Calculated properties

crystal & symmetry & system & method & remark & result \\
\hline
monoclinic HfO2 & - & Au in an interstitial position (Au(i)), charge +2, spin 1/2, about Ci symmetry, nucleus: Hf with 7 O at 2.02 to 2.26 Å and 1 Au at 2.61 Å, 2.61 Å from the atom with the most spin, mean of 2 alike & HSE & this charge is never the stable one & N↑ − N↓ in the atom's Voronoi cell -0.008 electrons; p-orbital spin population in the atom's PAW sphere -0.001 electrons; d-orbital spin population in the atom's PAW sphere -0.006 electrons \\
beta-N4Si3 & - & Ti–H complex (Ti(Si)–H(i)), charge -2, spin 1/2, about Cs symmetry, nucleus: Si with 4 N at 1.63 to 1.76 Å, 3.02 Å from the atom with the most spin, mean of 2 alike & DD-PBE0 on HSE06 geometries & - & N↑ − N↓ in the atom's Voronoi cell 0.008 electrons \\
4H-SiC & P63mc & O on C's site next to a vacancy of Si, 4H polytype, charge 0, spin 1, on the hexagonal site of C and the quasi-cubic site of Si, about Cs symmetry, nucleus: Si with 4 C at 1.82 to 1.90 Å, 1.82 Å from the atom with the most spin, mean of 2 alike, the lower in isotropic coupling's size of 2 such & DD-PBE0 on HSE06 geometries & - & N↑ − N↓ in the atom's Voronoi cell 0.009 electrons \\
c-Si & - & Sb–Si complex (Sb(Si)–Si(i)), charge 0, spin 1/2, about Cs symmetry, nucleus: Si with 4 Si at 2.29 to 2.44 Å, part of the defect, 3.05 Å from the atom with the most spin & DD-PBE0 on HSE06 geometries & - & N↑ − N↓ in the atom's Voronoi cell 0.056 electrons \\
alpha-quartz SiO2 & P3221 & C on Si's site next to Sn on Si's site, charge +1, spin 1/2, about C1 symmetry, nucleus: Sn with 4 O at 1.88 to 1.99 Å, part of the defect, 3.41 Å from the atom with the most spin & PBEsol on HSE06 geometries & - & N↑ − N↓ in the atom's Voronoi cell 0.000 electrons \\
rutile O2Sn & - & vacancy–H complex (V(Sn)–H(i)), charge -2, spin 1/2, about C1 symmetry, nucleus: Sn with 6 O at 1.95 to 2.09 Å, 4.74 Å from the atom with the most spin & HSE & - & N↑ − N↓ in the atom's Voronoi cell 0.000 electrons \\
wurtzite GaN & - & Fe in an interstitial position (Fe(i)), charge +2, spin 2, about Cs symmetry, nucleus: Ga with 4 N at 1.89 to 2.06 Å and 1 Fe at 2.52 Å, 2.52 Å from the atom with the most spin, mean of 2 alike & PBEsol on HSE06 geometries & - & N↑ − N↓ in the atom's Voronoi cell 0.005 electrons \\
N2OSi2 & Cmc21, no. 36 & O–vacancy complex (O(N)–V(N)), charge -1, spin 1/2, about C1 symmetry, nucleus: Si with 1 O at 1.64 Å and 3 N at 1.69 to 1.75 Å, 3.31 Å from the atom with the most spin & HSE & - & N↑ − N↓ in the atom's Voronoi cell 0.021 electrons; s-projected spin magnetization within the atom's PAW sphere 0.006 electrons; p-orbital spin population in the atom's PAW sphere 0.008 electrons; d-orbital spin population in the atom's PAW sphere 0.002 electrons \\
zincblende Si0.5Ge0.5 & - & Ge monovacancy (V(Ge)), an ordered alloy, charge -3, spin 1/2, about C2v symmetry, nucleus: Si with 3 Ge at 2.44 to 2.46 Å, 3.1 Å from the atom with the most spin, mean of 2 alike & PBEsol on HSE06 geometries & a lower, rearranged state exists; the state is in doubt & N↑ − N↓ in the atom's Voronoi cell 0.014 electrons \\
hafnon (HfO4Si) & - & substitutional N on the O site (N(O)), charge +3, spin 1, about C1 symmetry, nucleus: Si with 4 O at 1.58 to 1.77 Å, 2.4 Å from the atom with the most spin & HSE & this charge is never the stable one; a lower, rearranged state exists & N↑ − N↓ in the atom's Voronoi cell 0.019 electrons; s-projected spin magnetization within the atom's PAW sphere 0.004 electrons; p-orbital spin population in the atom's PAW sphere 0.008 electrons; d-orbital spin population in the atom's PAW sphere 0.005 electrons \\
alpha-Ge & - & B–vacancy pair (B(Ge)–V(Ge)), at the measured lattice, charge 0, spin 1/2, about Cs symmetry, nucleus: Ge with 3 Ge at 2.45 to 2.47 Å, with the most spin & HSE & sensitive to the k-mesh & N↑ − N↓ in the atom's Voronoi cell 0.434 electrons; s-projected spin magnetization within the atom's PAW sphere 0.052 electrons; p-orbital spin population in the atom's PAW sphere 0.189 electrons; d-orbital spin population in the atom's PAW sphere -0.001 electrons \\